First-principles data

| Compound | Case | Method | Remark | Result |
|---|---|---|---|---|
| monoclinic HfO₂ | defect pair of Hf-site Y and interstitial Cu, charge 0, atom: Cu with 5 O at 1.96 to 2.45 Å and 3 Hf at 2.49 to 2.77 Å, part of the defect | r²SCAN | - | Bader charge of Cu (ground state) 0.64 e |
| Cu(100) (clean surface) | surface Cu atom (bonded to 8 Cu, and to F of the adsorbate; 0.1 Å above the adsorbate-free surface's top heavy atom; one of 4 alike) beside reacted NF3 (split into FN (on Cu) and 2 × F (on Cu)), adsorbed at an areal density of 0.99/nm² | r²SCAN on r²SCAN+rVV10 geometries | other products may be lower | Bader charge of Cu (ground state) 0.26 e; Bader charge of Cu (with the core hole, counting its charge) 0.74 e |